DFT results

* C2/c BiVO4(11-1) covered by Fm-3m Mg2Sn(110): r2SCAN+rVV10 with HSE06 band edges valence-band edge of the film above that of the substrate 3.18 eV, conduction-band edge of the film above that of the substrate 0.0858 eV
* Ca-terminated CaZrO3(010) with a CuZn(110) overlayer: r2SCAN+rVV10 with HSE06 band edges n-type SBH 1.97 eV
* I4/mcm TlInSe2(110) on F-43m BAs(111)B: r2SCAN+rVV10 work of separation 0.552 J/m², closest atomic contact across the interface 2.43 Å
* Immm LiC(101) on Fd-3m Si(111), fit 2: r2SCAN+rVV10 with HSE06 band edges valence-band edge of the film above that of the substrate -3.11 eV, conduction-band edge of the film above that of the substrate 0.415 eV
* Ge2Sc2O7/GaN gate stack: r²SCAN (remark: a learned potential made the glass) insulator density 3.80 g/cm3, optical dielectric constant of the insulator 3.32
* CF on SiH: r2SCAN+rVV10 E_bind 8.33 meV/Å^2, interlayer distance d 2.36 Å, interface dipole Δ -0.0212 eV
* Fm-3m Rh(111)/R-3m NaYS2(0001): r2SCAN+rVV10 with HSE06 band edges (remark: this method failed a lab check: a barrier's change between two metals on one substrate) n-type SBH 2.68 eV, p-type SBH 0.503 eV
* Pm-3m Ba3SnO(100) on P63/mmc Ru(10-10): r2SCAN+rVV10 work of separation 2.36 J/m², closest atomic contact across the interface 2.64 Å, Φ(film) − Φ(substrate) -1.92 eV